Computed values

r2SCAN+rVV10 run on clean (111) surface of platinum, surface Pt atom (bonded to 9 Pt, and to Si of the adsorbate; 0.2 Å above the adsorbate-free surface's top heavy atom) beside the adsorbed product of the step SiHMe3 → SiMe3* + H*, adsorbed at an areal density of 0.94/nm² (remark: the program warned about the relaxation's electronic state; the product may have lower forms) finished: shortest bond length Pt-Pt = 2.76 Å, longest bond length Pt-Pt = 2.92 Å, bond length Pt-Si (to the adsorbate) = 2.35 Å